Simulation summary

hybrid DFT (HSE06) gives a (001)-oriented surface of C$_{5}$H$_{3}$ClCuNS (P2$_{1}$/c, No. 14) (top layer H, then H, C (out of CH), C (out of CN), Cl (out of CSCl), C, C, CS (out of CSCl), N (out of CN), H (out of CH), Cu and H, from the bulk band edges) a conduction band minimum below the vacuum level of 2.69 eV.

r2SCAN+rVV10 gives a (001)-oriented surface of In$_{2}$Te$_{5}$(I) (Cc, No. 9) (top layer Te, then Te and In, from the bulk band edges) a conduction band minimum below the vacuum level of 4.12 eV.

hybrid DFT (HSE06) predicts that a (100)-oriented surface of NaMgAs (P4/nmm, No. 129) (top layer NaMgAs, then NaMgAs, from the bulk band edges) has a conduction band minimum below the vacuum level of 2.87 eV.

hybrid DFT (HSE06) gives the (10-10) surface of LiMg2RuH7 (P63/mmc) (ending in Mg2H3 over 4 H, from the bulk band edges) a conduction band minimum below the vacuum level of 1.45 eV.

hybrid DFT (HSE06) predicts that a (11-20)-oriented surface of CdInSbTe (R3m, No. 160) (top layer CdInSbTe, then CdInSbTe, from the bulk band edges) has a conduction band minimum below the vacuum level of 4.34 eV.

hybrid DFT (HSE06) predicts that a (100)-oriented surface of zircon-type HoVO$_{4}$ (top layer O, then HoVO$_{2}$, from the bulk band edges) (remark: 4f levels left out) has a conduction band minimum below the vacuum level of 4.27 eV.

hybrid DFT (HSE06) predicts that the (100) double perovskite Ba2MgUO6 surface (terminated by Ba2O2 over MgUO4, from the bulk band edges) has a conduction band minimum below the vacuum level of 1.14 eV.

DFT (r2SCAN) predicts that a (110)-oriented surface of Zn$_{2}$Ge$_{3}$O$_{8}$ (P4$_{3}$32, No. 212) (top layer half a layer of Ge$_{2}$O$_{4}$, then 2 O, from the bulk band edges) has a conduction band minimum below the vacuum level of 5.00 eV.

DFT (r2SCAN) predicts that the (100) surface of La3AsO3 (C2/m) (ending in O over La, from the bulk band edges) has a conduction band minimum below the vacuum level of 1.42 eV.

DFT (r2SCAN) gives a (11-20)-oriented surface of Bi$_{6}$SeO$_{12}$ (R-3, No. 148) (top layer Bi, then O and BiO, from the bulk band edges) a conduction band minimum below the vacuum level of 2.65 eV.

DFT (r2SCAN) gives a (101)-oriented surface of Ag$_{2}$ZrF$_{6}$ (P4$_{2}$/mnm, No. 136) (top layer AgF, then F, from the bulk band edges) a conduction band minimum below the vacuum level of 3.66 eV.

DFT (r2SCAN) gives a (101)-oriented surface of Sr$_{2}$Cu$_{2}$CoO$_{2}$Se$_{2}$ (I4/mmm, No. 139) (top layer half a layer of Sr, then Cu, from the bulk band edges) a conduction band minimum below the vacuum level of 2.05 eV.

r2SCAN+U predicts that the (001) surface of AgVP2O7 (P21/c) (ending in 2 O over P2O, 2 O and O, from the bulk band edges) has a conduction band minimum below the vacuum level of 7.24 eV.

DFT (r2SCAN) predicts that a (111)-oriented surface of Rb$_{2}$B$_{12}$H$_{12}$ (Fm-3, No. 202) (top layer 3 H, then Rb, from the bulk band edges) has a conduction band minimum below the vacuum level of 0.96 eV.

DFT (r2SCAN) predicts that a (010)-oriented surface of La$_{3}$SbO$_{3}$ (C2/m, No. 12) (top layer La$_{3}$SbO$_{3}$, then La$_{3}$SbO$_{3}$, from the bulk band edges) has a conduction band minimum below the vacuum level of 1.62 eV.

r2SCAN+rVV10 predicts that a (110)-oriented surface of double perovskite Cs$_{2}$LiLuCl$_{6}$ (top layer half a layer of Cl, then Cs$_{2}$LiLuCl$_{2}$, from the bulk band edges) has a conduction band minimum below the vacuum level of 2.14 eV.

hybrid DFT (HSE06) gives a (010)-oriented surface of CsTmZnTe$_{3}$ (Cmcm, No. 63) (top layer Cs, then 2 Te, from the bulk band edges) (remark: 4f levels left out) a conduction band minimum below the vacuum level of 0.87 eV.

hybrid DFT (HSE06) predicts that a (20-1)-oriented surface of Ca$_{3}$Ga$_{2}$Ge$_{4}$O$_{14}$ (C2, No. 5) (top layer O, then Ge, from the bulk band edges) has a conduction band minimum below the vacuum level of 3.21 eV.

DFT (r2SCAN) predicts that a (210)-oriented surface of cubic antiperovskite Na$_{3}$OCl (top layer NaCl, then Na$_{2}$O, from the bulk band edges) has a conduction band minimum below the vacuum level of 1.71 eV.

DFT (r2SCAN) gives a (110)-oriented surface of Cd$_{2}$OSe (I-42d, No. 122) (top layer Cd, then OSe, from the bulk band edges) a conduction band minimum below the vacuum level of 5.48 eV.

hybrid DFT (HSE06) predicts that a (10-10)-oriented surface of 4H-ZnS (top layer ZnS, then Zn$_{2}$S$_{2}$, from the bulk band edges) has a conduction band minimum below the vacuum level of 3.40 eV. In the lab, ZnS (zincblende, F-43m) shows an electron affinity of 3.9 eV.

DFT (r2SCAN) predicts that a (001)-oriented surface of ordered Mg$_{0.5}$Hg$_{0.25}$Zn$_{0.25}$S (I-42m, No. 121) (top layer half a layer of HgZn, then 2 S, from the bulk band edges) has a conduction band minimum below the vacuum level of 4.37 eV.

hybrid DFT (HSE06) gives a (010)-oriented surface of Ba$_{2}$Ge$_{2}$Te$_{5}$ (Pna2$_{1}$, No. 33) (top layer Te, then GeTe, Te and Te, from the bulk band edges) a conduction band minimum below the vacuum level of 4.24 eV.

DFT (r2SCAN) predicts that a (20-1)-oriented surface of monoclinic BaBiO$_{3}$ (C2/m, No. 12) (top layer half a layer of Bi, then 2 O, from the bulk band edges) has a conduction band minimum below the vacuum level of 3.11 eV.

DFT (r2SCAN) gives a (01-12)-oriented surface of NaSr$_{3}$NbO$_{6}$ (R-3c, No. 167) (top layer half a layer of NaSr, then O, from the bulk band edges) a conduction band minimum below the vacuum level of -0.68 eV.

r2SCAN+U gives a (-112)-oriented surface of SrCr$_{2}$(P$_{2}$O$_{7}$)$_{2}$ (P-1, No. 2) (top layer O, then half a layer of O and O, from the bulk band edges) a conduction band minimum below the vacuum level of 5.04 eV.

hybrid DFT (HSE06) predicts that a (100)-oriented surface of Sr$_{2}$Ti$_{6}$O$_{13}$ (C2/m, No. 12) (top layer O, then Sr, from the bulk band edges) has a conduction band minimum below the vacuum level of 3.19 eV.

DFT (r2SCAN) gives a (110)-oriented surface of ordered ZnTe$_{0.125}$Se$_{0.875}$ (F-43m, No. 216) (top layer Zn$_{4}$TeSe$_{3}$, then Zn$_{4}$Se$_{4}$, from the bulk band edges) a conduction band minimum below the vacuum level of 4.17 eV.

hybrid DFT (HSE06) predicts that a (011)-oriented surface of Na$_{2}$CrO$_{4}$·4H$_{2}$O (P2$_{1}$/c, No. 14) (top layer H, then half a layer of O, half a layer of O, H, NaH$_{2}$ and OH$_{2}$, from the bulk band edges) has a conduction band minimum below the vacuum level of 3.30 eV.

hybrid DFT (HSE06) predicts that a (10-2)-oriented surface of Hf(SeO$_{3}$)$_{2}$ (P2$_{1}$/c, No. 14) (top layer half a layer of HfSe$_{2}$, then O, from the bulk band edges) has a conduction band minimum below the vacuum level of 2.12 eV.

hybrid DFT (HSE06) predicts that a (001)-oriented surface of Ca$_{4}$O(PO$_{4}$)$_{2}$ (P2$_{1}$, No. 4) (top layer half a layer of Ca$_{2}$O$_{6}$, then O, from the bulk band edges) has a conduction band minimum below the vacuum level of 0.33 eV.

hybrid DFT (HSE06) predicts that a (101)-oriented surface of ordered CuGa$_{0.5}$Al$_{0.5}$S$_{2}$ (I-4, No. 82) (top layer Cu, then S, Cu, S and Ga, from the bulk band edges) has a conduction band minimum below the vacuum level of 3.36 eV.